Formula & Symmetry & System & Functional & Remark & Result \\
\hline
beta-silicon nitride & No. 176 & complex of Hf at the Si position and Hf at the Si position, charge -1, spin 1/2, about C1 symmetry, nucleus: Si with 4 N at 1.64 to 1.74 Å, 3.1 Å from the atom with the most spin & DD-PBE0 on HSE06 geometries & - & net spin on the atom (in its Voronoi cell) 0.014 electrons \\
hafnon (hafnium silicate) & - & complex of Ti at the Hf position and a vacancy on the Si sublattice, charge -3, spin 1/2, about Cs symmetry, nucleus: Ti with 6 O at 1.75 to 2.39 Å, part of the defect, 3.73 Å from the atom with the most spin & HSE06 hybrid DFT & - & net spin on the atom (in its Voronoi cell) 0.002 electrons; net d spin on the atom (in its PAW sphere) 0.002 electrons \\
ordered Hf$_{0.5}$Zr$_{0.5}$O$_2$ & No. 7 & complex of La at the Hf position and Ta at the Hf position, polar orthorhombic phase, Hf and Zr in alternate (001) planes, charge +1, spin 1/2, about C1 symmetry, nucleus: Hf with 7 O at 2.03 to 2.26 Å, 2.1 Å from the atom with the most spin & r²SCAN on HSE06 geometries & a lower, rearranged state exists & net spin on the atom (in its Voronoi cell) -0.011 electrons \\
cubic Y2O3 & Ia-3 & Sn on Y's site, charge -2, spin 1/2, on the Y site with 6 O at a mean 2.28 Å, about C3 symmetry, nucleus: Y with 6 O at 2.25 to 2.32 Å, 5.9 Å from the atom with the most spin, mean of 3 alike & PBEsol on HSE06 geometries & this charge is never the stable one & net spin on the atom (in its Voronoi cell) 0.001 electrons \\
4H-silicon carbide & - & complex of antisite C on the Si sublattice and Sc at the Si position, 4H polytype, charge 0, spin 1/2, on the hexagonal site of Si and the quasi-cubic site of Si, about Cs symmetry, nucleus: Si with 4 C at 1.87 to 1.89 Å, 1.87 Å from the atom with the most spin & PBEsol on HSE06 geometries & - & net spin on the atom (in its Voronoi cell) 0.010 electrons \\
monoclinic hafnium oxide & No. 14 & complex of Lu at the Hf position and Sn at the Hf position, charge 0, spin 1/2, about C1 symmetry, nucleus: Sn with 6 O at 2.00 to 2.13 Å, part of the defect, 2.68 Å from the atom with the most spin & DD-PBE0 on HSE06 geometries & - & net spin on the atom (in its Voronoi cell) -0.007 electrons \\
gallium phosphide (GaP) & - & Pd at the Ga position, charge 0, spin 3/2, about Td symmetry, nucleus: Pd with 4 P at 2.36 Å, part of the defect and with the most spin & r²SCAN on HSE06 geometries & the ground state is unsure & net spin on the atom (in its Voronoi cell) 0.869 electrons \\
cubic diamond (carbon) & - & complex of Be on a lattice site and Si on a lattice site, charge -1, spin 1/2, about C3v symmetry, nucleus: Si with 3 C at 1.75 Å and 1 Be at 1.86 Å, part of the defect and with the most spin & HSE06 hybrid DFT & - & net spin on the atom (in its Voronoi cell) 0.292 electrons; net s spin on the atom (in its PAW sphere) 0.067 electrons; net p spin on the atom (in its PAW sphere) 0.183 electrons; net d spin on the atom (in its PAW sphere) 0.006 electrons \\